r2SCAN meta-GGA gives the (101) surface of BaLa2PdO5 (space group P4/mbm) a surface energy γ of 1.1 J m-2.
r²SCAN+rVV10 gives SrWN3 (space group P21/c) (temperature: 300, grain: 20) a c-axis phonon thermal conductivity κph at T = 300 K (Boltzmann transport equation, r²SCAN meta-GGA) of 2.85 W/mK.
HSE06 hybrid DFT predicts that Ba2CeAg2S5 (space group C2/m) has a calculated smallest valence-to-conduction band separation at the same k-point of 1.68 eV.
r²SCAN+rVV10 gives In2SnSe (space group I-42d) a density of 5.45 g/cm³, a ΔE vs. competing phases of 54 meV/atom, an E_coh per atom of 3.15 eV atom⁻¹ and a D(EF) of 0.00 per eV per atom.
Boltzmann equation in PET-MAD, on a structure that the potential relaxed and DFT didn't gives magnesium tetraboride (MgB4) (space group Pnma) (temperature: 300) an off-diagonal share of the lattice thermal conductivity at 300 K in an MLIP-based BTE calculation of 4.33 %, a 4-phonon scattering normalised by total scattering for heat-transporting modes at 300 K (phonon Boltzmann equation, MLFF) of 8.4 %, a thermal-conductivity-weighted median phonon mean free path at 300 K from the BTE with a machine-learning interatomic potential of 17.3 nm, a 300 K lattice thermal conductivity (LTC) along a from the Peierls–Boltzmann equation using a machine-learned potential of 9.22 W/mK, a κph,b (300 K, MLIP + BTE) of 13.30 W/mK and a c-axis lattice thermal conductivity at 300 K from the Boltzmann transport equation with a machine-learned potential of 11.76 W/mK.
r2SCAN meta-GGA predicts that SnSiO4 (space group I-4) has a bulk modulus of 20 GPa.
r2SCAN meta-GGA predicts that Sr3Pd2Sn7 (space group Cmmm) has a magnetization M of 0.0 μ_B/atom.
HSE06 with spin-orbit coupling where it matters gives Bi2O2(TeO3) (space group Aem2) an electron band mass of 0.92 m0.